crystal & space group & method & result \\
\hline
Cr$_2$Rh$_9$Cu & #123 & r2SCAN meta-GGA & formation energy per atom -0.08 eV per atom \\
MgCoMnO$_4$ & #10 & r²SCAN+U shifted to the HSE06 gap & static refractive index n(0) 2.15; high-frequency dielectric constant 4.63; refractive index at 589 nm 2.27; static electronic birefringence 0.231; 589 nm birefringence 0.293; Abbe value 11 \\
Na$_2$Li$_2$MoO$_4$ & #2 & r²SCAN+U & calculated min. direct gap 1.63 eV \\
RbRhNp2S4 & Cmcm & r2SCAN meta-GGA & magnetization 0.41 T; P(E$_F$) 52 % \\